At the r²SCAN level, NiRhAl2 in P4/mmm, no. 123 shows a lowest optical phonon at the zone centre (negative if imaginary) of 135.4 cm⁻¹.
At the MN12-SX level, YZn2Ge in P4/mmm, no. 123 shows a density of states within about 0.2 eV of the Fermi level of 0.259 states/eV per atom and a mean Fermi velocity of 10.53 10⁵ m/s.
According to GGA-PBEsol, Sc4YN5 in I4/m has a shear modulus (Hill average) of 152.1 GPa, a Young's modulus (Hill average) of 364.0 GPa, an elastic constant C11 of 404.9 GPa, an elastic constant C12 of 99.52 GPa, an elastic constant C13 of 99.13 GPa and an elastic constant C33 of 395.6 GPa.
At the r²SCAN level, Au7Si in Fm-3m, no. 225 shows a volume of 17.3 Å³/atom.